{"formula": "AgLa4O7", "sg": "C2/m", "xc": "HSE06 with spin-orbit coupling where it matters, over all directions", "remark": "without spin-orbit coupling", "mean electron effective mass [electron masses]": 1.04}